Simulation summary

With r²SCAN, we obtain for a (311)-oriented surface of cubic magnesium silicide Mg2Si in Fm-3m (t_film = 17.2 Å) a ⟨d_NN⟩ of 2.640 Å, a height difference between the highest and lowest nuclei in the film of 15.73 Å and a minimum distance between any two atoms of 2.460 Å.

With SevenNet-l3i5 (machine-learned potential), we obtain for the (10-10) surface of Sc2Zn2O5 in P-3m1 (8.3 Å film) a surface energy σ of 1.14 J m-2.

With GGA-PBEsol, we obtain for a (110)-oriented surface of monoclinic intermetallic HfNb2Mo8 in C2/m (t_film = 9.3 Å) a surface energy σ of 3.32 J m-2.

Calculations on orthorhombic Al4 As3 Sb1 in I212121 with GGA-PBEsol yield a calculated largest E_g near the Fermi energy of 1.202 eV and a calculated energy gap between occupied and unoccupied states of 1.202 eV.

Calculations on SnPtTa4S12 in P-1 with rev-vdW-DF2 yield an atomic volume of 19.8 Å³ per atom.

Calculations on a 2D sheet of orthorhombic H3 Na1 O2 in Pbca (1-layer slab) with HSE06+D3 yield a calculated min. direct gap of 5.841 eV.

Calculations on a neutral Fe vacancy (9-fold site) in Ce2Fe12Co5 in R-3m (38-atom cell, from the pure elements) with GGA-PBEsol (remark: doubtful) yield a formation energy of 1.79 eV.

With rMS-RPBEl, we obtain for substitutional tungsten on the niobium site (WNb) in rhombohedral intermetallic Nb3Mo4 in R-3 (sublattice concentration 1/12) (remark: doubtful: it includes the strain energy of another functional's geometry) a ΔE_sub of 0.09 eV.